* In-Ga-Zn oxide (amorphous, 3:2:1 metal atomic ratio), O atom (bonded to 2 In and 1 Ga; 3.27 Å from the defect) at an O vacancy (charge 0; the missing O was bonded to 2 In, 1 Ga and 1 Zn; nearest metals Zn at 1.5 Å, Ga at 1.7 Å, In at 2.2 Å, In at 2.7 Å and In at 3.2 Å): LAK on r2SCAN geometries (remark: such values missed their lab check; a learned potential made the glass) quadrupole coupling C_Q of ¹⁷O 3.71 MHz